With the study of adsorption in HSE06+D4 (starting from r²SCAN+rVV10's structures), we obtain for the (011) surface of BaIn2Te2S2 (Cccm) a HSE06+D4 adsorption energy of oxygen of 1.45 eV, a HSE06+D4 adsorption energy of sulfur of -0.14 eV and an E_ads(O) − E_ads(S) (HSE06+D4) of 1.596 eV.